{"formula": "Si(111) covered with adsorbed hydrogen", "case": "reaction SiHCl3(g) + H* → SiHCl2* + HCl(g) (exchange with a surface group; the two bonds swap partners) at a surface Si atom, 1.15 nm² cell", "xc": "r2SCAN+rVV10", "remark": "not checked against measurements", "E(TS) − E(adsorbed reactants) [eV]": 2.19, "barrier height measured from the separated reactants [eV]": 1.95, "ΔE‡_rev (adsorbed products → TS) [eV]": 1.53, "overall ΔE‡ including the desorption step (greatest rise from any state to any that follows it) [eV]": 2.19}
{"formula": "H-covered 4H-SiC(000-1)", "case": "reaction NH3(g) + H* → NH2* + H2(g) (exchange with a surface group; the two bonds swap partners) at a surface C atom, 0.98 nm² cell", "xc": "r2SCAN+rVV10", "remark": "not checked against measurements", "surface reaction barrier from the adsorbed reactant, E_act [eV]": 4.50, "ETS − E(separated reactants) [eV]": 4.37, "ΔE‡_rev (adsorbed products) [eV]": 3.17, "Ea,overall incl. desorption (largest energy increase from any state to a later one) [eV]": 4.50}
{"formula": "adsorbate-free In2O3(111) (bixbyite)", "case": "ligand transfer O* + BBr3 → O-BBr2* + Br*, which hands Br to a top In atom (originally bonded to 5 O), 1.78 nm² cell", "xc": "r2SCAN+rVV10", "remark": "not checked against measurements; a higher saddle may lie on the way; the barrier may be largely the molecule's release from another site; the ligand ends on another atom; the saddle covers only a later part of the step", "forward activation barrier starting from the adsorbed reactant [eV]": 1.03, "ETS − E_separated reactants [eV]": -1.87}
{"formula": "beta-Si3N4 (0001) with 6.0 OH and 6.0 NH groups per nm²", "case": "reaction O-H* + Mo(NMe2)4 → O-Mo(NMe2)3* + HNMe2 (Mo(NMe2)4 = tetrakis(dimethylamido)molybdenum), 1.50 nm² cell", "xc": "optB88-vdW//r2SCAN+rVV10", "remark": "r2SCAN+rVV10 missed its lab check on barriers; from a constrained structure, not a true saddle; the slab has a lower form", "ETS − EIS, with the adsorbed state as initial state (IS) [eV]": 0.55, "energy of the transition state with respect to the separated reactants [eV]": -0.50}
{"formula": "chlorine-terminated germanium (111) with one Ge-Cl bond per top-layer atom", "case": "etch step (*Ge)3GeCl + NH3(g) → (*Ge)3Ge(NH2) + HCl(g) (NH3 replacing Cl), 1.25 nm² cell", "xc": "RPBE//r2SCAN+rVV10", "remark": "r2SCAN+rVV10 missed its lab check on barriers; other bonds change too", "E(TS) − E(adsorbed reactants) [eV]": 1.03, "energy of the transition state with respect to the infinitely separated reactants [eV]": 1.10, "reverse energy barrier ΔE‡ relative to an intermediate [eV]": 0.61, "effective activation energy Ea,eff (largest rise from any state to any subsequent state, desorption included) [eV]": 1.15}
{"formula": "hydroxylated α-cristobalite SiO2(101) with 4.9 single silanols per nm²", "case": "reaction O-SiMe3* + SiH2Cl2 → O-SiH2Cl* + SiMe3Cl (inhibitor's displacement; following O-H* + SiMe3(NMe2) → O-SiMe3* + HNMe2; the grafted Si is bonded to one O of the surface), 1.63 nm² cell", "xc": "ωB97M-V//r2SCAN+rVV10", "remark": "not checked against measurements", "surface reaction barrier from the adsorbed reactant, E_act [eV]": 2.22, "ETS − E(separated reactants) [eV]": 1.75, "Ea,overall incl. desorption (largest energy increase from any state to a later one) [eV]": 2.22}
{"formula": "a-Ta2O5 with a surface OH coverage of 4.7 per nm²", "case": "reaction HfCpCl3 → Hf(C5H5)Cl2* + Cl* (HfCpCl3 = trichloro(cyclopentadienyl)hafnium), 1.27 nm² cell", "xc": "r2SCAN+rVV10", "remark": "this method missed its lab check on barriers; includes a surface proton's move; one patch of a glass that a learned potential made; the saddle may be that of another motion; the slab has a lower form", "ETS − EIS, with the adsorbed state as initial state (IS) [eV]": 1.00}
{"formula": "amorphous silicon nitride with excess silicon and 13 at.% incorporated H (SiN:H, simulated as Si52N56H16)", "case": "reaction Si-N + NH3 → Si-NH2 + H-N of one molecule with one Si-N bond, mean over 3 typical bonds", "xc": "PBE0-D3(BJ) on r2SCAN+rVV10 geometries", "remark": "barely checked against measurements; the glass is a bond-switching model; probably about 0.2 eV too low, to judge by coupled cluster on molecules; many such bonds gave no path; at some sites the attacked bond doesn't fully break; at some sites a higher saddle may lie on the way; at some sites it includes the molecule's move from another atom, where it may react more easily", "E_act with respect to the molecule's most favorable state next to the bond [eV]": 2.65}
{"formula": "otherwise clean In0.5Ga0.5As(110)", "case": "reaction CH3* + H* → CH4(g) (recombinative desorption) at two bonded surface atoms (Ga-CH3 and As-H), 1.46 nm² cell", "xc": "r2SCAN+rVV10", "remark": "this method missed its lab check on barriers; a higher saddle may lie on the way; one random arrangement of the alloy", "activation barrier [eV]": 1.49, "ΔE‡_rev (adsorbed products) [eV]": 1.89}
{"formula": "m-ZrO2(001) surface hydroxylated with 7.5 bridge-bonded OH per nm²", "case": "reaction O-H* + Ti(OiPr)4 → O-Ti(OiPr)3* + iPrOH (first ligand exchange), 1.07 nm² cell", "xc": "RPBE//r2SCAN+rVV10", "remark": "r2SCAN+rVV10 missed its lab check on barriers; crowded by its periodic images", "surface reaction barrier from the adsorbed reactant, E_act [eV]": 0.20, "ETS − E(separated reactants) [eV]": 1.30, "ΔE‡_rev (adsorbed products) [eV]": 0.04}
{"formula": "a-HfO2 with a surface OH coverage of 6.7 per nm²", "case": "reaction O-H* + Hf(NEtMe)4 → O-Hf(NEtMe)3* + HNEtMe (Hf(NEtMe)4 = tetrakis(ethylmethylamido)hafnium) at a full inhibitor layer of acetic acid (bound by AcOH + OH* → C2H3O2* + H2O; 6.7 per nm²), less one molecule per cell,, 1.19 nm² cell", "xc": "rev-vdW-DF2//r2SCAN+rVV10", "remark": "not checked against measurements; a surface atom is drawn up, over an unknown barrier; crowded by its periodic images; from a constrained structure, not a true saddle; one patch of a glass that a learned potential made; the true top may be higher", "ETS − EIS, with the adsorbed state as initial state (IS) [eV]": 0.93}
{"formula": "a-Al2O3 with a surface OH coverage of 7.2 per nm²", "case": "reaction Ru(cymene)(chd) → Ru(cymene)* + chd (Ru(cymene)(chd) = (1,3-cyclohexadiene)(p-cymene)ruthenium), 1.11 nm² cell", "xc": "rev-vdW-DF2//r2SCAN+rVV10", "remark": "r2SCAN+rVV10 missed its lab check on barriers; a lower path may exist; crowded by its periodic images; includes a surface proton's move; one patch of a glass that a learned potential made; the products lie above the transition state; the saddle may be that of another motion; the slab has a lower form", "ETS − EIS, with the adsorbed state as initial state (IS) [eV]": 1.42}
{"formula": "Si0.5Ge0.5(100)-2×1 with one H saturating the dangling bond of each dimer atom", "case": "etch step (*Si)2Ge(OH)2 + H2O(g) → (*Si)Ge(OH)3 + *SiH (H2O breaking the Ge-Si back bond; once the site has reacted with 1 H2O), at the Ge that starts bonded to O at 1.79, O at 1.80, Si at 2.40 and Si at 2.41 Å, whose 2.41 Å bond breaks, 1.22 nm² cell", "xc": "HSE06-D3(BJ)//r2SCAN+rVV10 with a ωB97M-V cluster correction", "remark": "r2SCAN+rVV10 missed its lab check on barriers; one random arrangement of the alloy", "E(TS) − E(adsorbed reactants) [eV]": 1.74, "energy of the transition state with respect to the infinitely separated reactants [eV]": 1.29, "energy barrier for the reverse reaction [eV]": 1.36}
{"formula": "bare NiSi(010), in the setting Pnma, whose b is the shortest axis", "case": "reaction HfCl4 → HfCl3* + Cl* (with further changes of bonds), 1.13 nm² cell", "xc": "r2SCAN+rVV10", "remark": "this method missed its lab check on barriers; includes a rearrangement of the surface; the slab has a lower form", "ETS − EIS, with the adsorbed state as initial state (IS) [eV]": 0.49}
{"formula": "clean (111) facet of Pt", "case": "reaction HfCp2Cl2 → Hf(C5H5)Cl2* + C5H5* (HfCp2Cl2 = dichlorobis(cyclopentadienyl)hafnium), 1.07 nm² cell", "xc": "rev-vdW-DF2//r2SCAN+rVV10", "remark": "r2SCAN+rVV10 missed its lab check on barriers; a lower, reacted state exists; its electronic state is in doubt; the saddle covers only part of the step; the saddle may be that of another motion", "ETS − EIS, with the adsorbed state as initial state (IS) [eV]": 0.32}
{"formula": "amorphous InGaZnO4 with 6.9 OH per nm²", "case": "reaction O-H* + O-WF5* → (O)2WF4* + HF (later ligand exchange; following O-H* + WF6 → O-WF5* + HF; the grafted W is bonded to one O and one OH of the surface), 1.16 nm² cell", "xc": "r2SCAN+rVV10", "remark": "this method missed its lab check on barriers; one patch of a glass that a learned potential made", "activation barrier [eV]": 0.91, "ΔE‡_rev (adsorbed products) [eV]": 0.69}
{"formula": "bare TiN(100) slab", "case": "reaction HCOOH → O2CH* + H* (by O-H scission, with the H going to the surface's N), 1.16 nm² cell", "xc": "RPBE//r2SCAN+rVV10", "remark": "r2SCAN+rVV10 missed its lab check on barriers", "ETS − EIS, with the adsorbed state as initial state (IS) [eV]": 0.01, "energy of the transition state with respect to the separated reactants [eV]": -0.34}
{"formula": "clean Si(001)-2×1, with one Sn atom in the nearest like top site that isn't bonded to the site", "case": "reaction GeH4(g) → GeH3* + H* (dissociative adsorption) at the two atoms of one dimer (bare Si and bare Si), 2.36 nm² cell", "xc": "RPBE//r2SCAN+rVV10", "remark": "r2SCAN+rVV10 missed its lab check on barriers", "surface reaction barrier from the adsorbed reactant, E_act [eV]": 0.36, "ETS − E(separated reactants) [eV]": 0.38, "activation energy for the back reaction [eV]": 2.12}
{"formula": "clean (0001) facet of Ru", "case": "reaction RuO4 → RuO3* + O* at a full inhibitor layer of ethanethiol (bound by EtSH → C2H5S* + ½ H2; 6.3 per nm²), less one molecule per cell,, 1.57 nm² cell", "xc": "rev-vdW-DF2//r2SCAN+rVV10", "remark": "not checked against measurements; an unconfirmed saddle; its electronic state is in doubt; the inhibitors move aside, over an unknown barrier", "ETS − EIS, with the adsorbed state as initial state (IS) [eV]": 0.33}
{"formula": "bare Cu(111)", "case": "reaction Ti(NMe2)4 → Ti(NMe2)3* + NMe2* (dissociative adsorption), 0.88 nm² cell", "xc": "RPBE//r2SCAN+rVV10", "remark": "r2SCAN+rVV10 missed its lab check on barriers; crowded by its periodic images", "surface reaction barrier from the adsorbed reactant, E_act [eV]": 0.80, "ETS − E(separated reactants) [eV]": 2.59, "activation energy for the back reaction [eV]": 0.25, "effective energy barrier (largest climb from any state to any later state on the path) [eV]": 2.59}
{"formula": "hydrogenated amorphous SiC with 42 atomic percent hydrogen (simulated as Si40C44H60)", "case": "reaction Si-CH3 + H2 → Si-H + CH4 of one molecule with one Si-CH3 bond, at the bond with the lowest transition state found", "xc": "r2SCAN+rVV10", "remark": "barely checked against measurements; the glass is a bond-switching model; probably about 0.2 eV too low, to judge by coupled cluster on molecules", "E_act with respect to the molecule's most favorable state next to the bond [eV]": 2.05}
{"formula": "otherwise clean Ge(001)-(2×1) surface", "case": "reaction Cl* + H* → HCl(g) (recombinative desorption) at the two atoms of one dimer (Ge-Cl and Sn-H), 2.56 nm² cell", "xc": "HSE06-D3(BJ)//r2SCAN+rVV10", "remark": "r2SCAN+rVV10 missed its lab check on barriers", "activation barrier [eV]": 1.53, "ΔE‡_rev (adsorbed products) [eV]": 0.32, "Ea,overall incl. desorption (largest energy increase from any state to a later one) [eV]": 1.53}
{"formula": "wurtzite-type CoO(0001) surface with a bridging OH coverage of 5.7 nm⁻² (model of the native oxide of Co)", "case": "reaction HfCp(OMe)3 → Hf(C5H5)(OMe)2* + OMe* (HfCp(OMe)3 = (cyclopentadienyl)trimethoxohafnium), 1.40 nm² cell", "xc": "r2SCAN+rVV10", "remark": "this method missed its lab check on barriers; includes a rearrangement of the surface; other bonds change too; the saddle may be that of another motion", "ETS − EIS, with the adsorbed state as initial state (IS) [eV]": 0.50}
{"formula": "clean (001) surface of C54-TiSi2", "case": "reaction BuPO3H2 → O2P(OH)Bu* + H* (by O-H scission; BuPO3H2 = butylphosphonic acid), 1.57 nm² cell", "xc": "rev-vdW-DF2//r2SCAN+rVV10", "remark": "r2SCAN+rVV10 missed its lab check on barriers; the slab has a lower form", "ETS − EIS, with the adsorbed state as initial state (IS) [eV]": 0.58, "energy of the transition state with respect to the separated reactants [eV]": -1.79}